Simulation summary

TiS2 (I-42d), (110) surface, 5.7 Å film; PBEsol (remark: doubtful: the cells may differ in a second way, such as a distortion that only some of them made, so their differences needn't come from the stated change); CBM depth below vacuum: 5.52 eV